Simulation summary

compound & space group & system & method & result \\
\hline
PtTe & R-3m, #166 & two-dimensional crystal, 1 layer & PBE+D3(BJ) & mean distance to the nearest neighbour 2.606 Å; height between the outermost atoms 4.065 Å; lattice constant a 3.929 Å \\
SnGeO4 & P-421m & (001) surface, 12.2 Å film & PBEsol & mean distance to the nearest neighbour 1.933 Å; distance between the film's outermost nuclei 10.83 Å; shortest distance between two atoms 1.871 Å \\